At the HSE level, Na3RuF7 in Cm (on the lattice of Ag3RuF7) shows a computed band gap Eg of 2.5 eV.